r2SCAN predicts that GaAuAg<sub>3</sub> [Pnma] has a net spin moment of 0.00 μB/atom.

optB86b-vdW predicts that HgS<sub>2</sub>C<sub>2</sub>N<sub>2</sub> [C2/m] has a net spin moment of 0.00 μB/atom.

r²SCAN0 gives Ba<sub>16</sub>O<sub>15</sub>F [Im-3m] a net spin moment of 0.00 μB/atom.

r²SCAN+rVV10 gives BiAlCa [I4/mmm] a net spin moment of 0.00 μB/atom.